Nb2Rh4ZnHg (Cmmm) by LDA (remark: doubtful: it includes the strain energy of another functional's geometry) -> excess enthalpy over a mechanical mixture of I4/mmm NbRh₂Zn and I4/mmm NbRh₂Hg 13.95 meV per atom